compound & symmetry & theory & average volume per atom [Å^3/atom] \\
\hline
CdZnSiGeAs4 & I-4 & HSEsol & 23 \\
Sn2PbK2Se4 & C2/m & PBEsol & 30 \\
ordered BaTeSe0.5S1.5 & Amm2 & r²SCAN & 29 \\
Bi6Se4S2Te3 & P-1 & rev-vdW-DF2 & 30 \\